Formula, System, Functional, Remark, "log₁₀ of the net reaction rate per surface site (s⁻¹) at 150 °C, side reactions ignored", "log₁₀ of the net reaction rate per surface site (s⁻¹) at 250 °C, side reactions ignored", "log₁₀ of the net reaction rate per surface site (s⁻¹) at 350 °C, side reactions ignored"
amorphous SiO2 surface with an OH density of 4.1 nm⁻², "reaction O-H* + Co(iPr-amd)2 → O-Co(iPr-amd)* + HiPr-amd (Co(iPr-amd)2 = bis(N,N'-diisopropylacetamidinato)cobalt) at a full inhibitor layer of (dimethylamino)trimethylsilane (bound by SiMe3(NMe2) + H* → SiC3H9* + C2H7N; 2.8 per nm²), 1.45 nm² periodic slab, gas held at 10 Pa", transition-state theory on HSE06-D3(BJ)//r²SCAN+rVV10, "not checked against measurements; a higher saddle may lie on the way; from a constrained structure, not a true saddle; one patch of a glass that a learned potential made; the slab has a lower form; the true top may be higher; with estimated vibrations", -29.5, -25.2, -22.2